DFT results

NbCa₂Na₃S₆ (C2/m, #12) | HSE06 hybrid DFT | theoretical Eg (direct): 2.09 eV | theoretical band gap in the presence of spin-orbit coupling: 1.90 eV
C₁₀H₅BrF₆O₃S (P1̄, #2) | r2SCAN+rVV10 | formation enthalpy: -0.69 eV per atom
Co₉Cu₃O₁₆ (R3m, #160) | r2SCAN+U | magnetic moment per atom: 0.21 μ_B/atom
CoGdSrO₄ (I4mm, #107) | r2SCAN+U | volume: 12.1 Å3/atom
PtFe₂Ba₄O₁₀ (Cmce, #64) | r2SCAN+U | stiffness matrix element C44: 51.4 GPa | stiffness matrix element C55: 45.8 GPa | stiffness matrix element C66: 28.6 GPa
Sc4Pt3Ge (R-3m) | r2SCAN meta-GGA | Sc 3d PDOS per atom integrated over occupied states: 1.8 | Sc 3d-band center vs. EF (occupied states): -2.92 eV | Pt 5d PDOS per atom integrated over occupied states: 9.0 | Pt 5d-band center vs. EF (occupied states): -3.81 eV | Ge 4s PDOS per atom integrated over occupied states: 1.5 | Ge 4s-band center vs. EF (occupied states): -9.04 eV
SnTiMg₂O₆ (R3, #146) | r2SCAN meta-GGA | energy separation ΔE to the next valence band: 0.00 eV
AlPt₅Fe₄ (P4/mmm, #123) | r2SCAN meta-GGA | L* value: 81 | CIELAB a*: -2 | b* coordinate in CIELAB colour space: 3 | CIELAB chroma C*: 4
LuSr₂SbO₆ (C2/m, #12) | r2SCAN meta-GGA | DOS effective mass md* of the conduction band: 0.40 m_e | effective density of states in the conduction band at 300 K: 6.4e+18 per cm³ | CB1–CB2 separation: 1.68 eV | effective mass of a hole (m*h): 1.7 m_e | hole density-of-states effective mass: 2.7 m_e | valence band effective density of states Nv at 300 K: 1.1e+20 per cm³
Bi₂Mg₂Ra (P3̄m1, #164) | r2SCAN shifted to the HSE06 gap + spin-orbit coupling | static refractive index n(0): 3.54 | high-frequency relative permittivity: 12.5 | RI at 589 nm: 3.92 | Δn(λ → ∞): 0.055 | 589 nm birefringence: 0.551 | threshold energy for direct absorption of 1 per micrometer: 0.55 eV
Y₇BBr₁₂ (R3̄, #148) | r2SCAN+rVV10 | mean Bader charge on yttrium atoms: 1.73 e | mean Bader charge on boron atoms: -2.81 e | mean Bader charge on bromine atoms: -0.78 e
Ag₂PrGe₂ (I4/mmm, #139) | r2SCAN meta-GGA | formation enthalpy: -0.47 eV per atom
Fe2CoAl (Immm) | r2SCAN meta-GGA | hyperbolic bandwidth: 0.00 eV | mean imaginary part of the interband dielectric function from 800 to 2500 nm: 22
Au4InSn5 (Immm) | r2SCAN meta-GGA | Au–Sn nearest-neighbor distance: 2.73 Å | Au–In nearest-neighbor distance: 2.81 Å
Ag₂PtRhBa₈ (P2/m, #10) | r2SCAN meta-GGA | Ba 5p PDOS per atom integrated over occupied states: 6.0 | Ba 5p-band center vs. EF (occupied states): -14.39 eV | Rh 4d PDOS per atom integrated over occupied states: 9.1 | Rh 4d-band center vs. EF (occupied states): -1.82 eV | Pt 5d PDOS per atom integrated over occupied states: 9.5 | Pt 5d-band center vs. EF (occupied states): -3.03 eV
RhZr₅ (P4/mmm, #123) | r2SCAN meta-GGA | stiffness matrix element C11: 180 GPa | stiffness matrix element C12: 76.8 GPa | stiffness matrix element C13: 87.5 GPa | stiffness matrix element C33: 125 GPa | stiffness matrix element C44: 58.7 GPa | stiffness matrix element C66: 33.8 GPa